{"formula": "BaNiC2O6", "sg": "R-3m", "xc": "r2SCAN", "remark": "not the ground state", "hole eff. mass (directional harmonic avg.) [m_e]": 2.949, "largest single-site spin moment (m_max) [μB]": 1.741}
{"formula": "Sb2O3", "sg": "P21/m, no. 11", "case": "external pressure of 8 GPa", "xc": "LDA (VWN)", "remark": "doubtful", "hole eff. mass (directional harmonic avg.) [m_e]": 0.818}
{"formula": "GdSb2O4Cl", "sg": "P4/mmm, no. 123", "xc": "r2SCAN", "hole eff. mass (directional harmonic avg.) [m_e]": 0.817, "isotropic shear modulus μ (Hill approximation) [GPa]": 44.21, "modulus of elasticity (Hill average) [GPa]": 112.8, "C11 [GPa]": 191.7, "C12 [GPa]": 101.5, "C13 [GPa]": 34.96}
{"formula": "CdAuF5", "sg": "P-1", "xc": "rVV10", "hole eff. mass (directional harmonic avg.) [m_e]": 2.015}
{"formula": "CoCu3C6N6", "sg": "P-31m, no. 162", "case": "same cell size and shape as CoAg3C6N6", "xc": "revTPSS", "hole eff. mass (directional harmonic avg.) [m_e]": 1.992}
{"formula": "C14H16N2S6", "sg": "P-1", "case": "at 4 GPa", "xc": "TM", "remark": "doubtful", "hole eff. mass (directional harmonic avg.) [m_e]": 1.302}
{"formula": "InAlSb2", "sg": "R3m, no. 160", "case": "-1% isotropic strain within the (0001) plane", "xc": "r2SCAN", "hole eff. mass (directional harmonic avg.) [m_e]": 0.129, "strain energy [meV per atom]": 2.172, "⟨σ_∥⟩ (tension positive) [GPa]": -1.102}
{"formula": "MgSiO3", "sg": "P21/c", "case": "+1% biaxial strain in the (100) plane", "xc": "optB86b-vdW", "hole eff. mass (directional harmonic avg.) [m_e]": 5.985}
{"formula": "C14H8O2", "sg": "P21/c, no. 14", "case": "external pressure of 1.5 GPa", "xc": "r2SCAN", "remark": "doubtful", "hole eff. mass (directional harmonic avg.) [m_e]": 4.313}
{"formula": "Ca2BiNbO6", "sg": "C2/m, no. 12", "xc": "GLLB-SC", "hole eff. mass (directional harmonic avg.) [m_e]": 0.615}
{"formula": "BaSrHf2O6", "sg": "P4/mmm", "xc": "PBEsol+U", "remark": "doubtful", "hole eff. mass (directional harmonic avg.) [m_e]": 1.196}
{"formula": "RbBaHgBi", "sg": "F-43m, no. 216", "xc": "optB88-vdW", "hole eff. mass (directional harmonic avg.) [m_e]": 0.422}